{"formula": "YScF₆ (yttrium scandium fluoride)", "sg": "Fm3̄m", "xc": "hybrid DFT (HSE06)", "remark": "doubtful: it includes the strain energy of another functional's geometry", "energy of mixing from ScF3 and YF3 in the Pm-3m structure [meV/atom]": -2.318}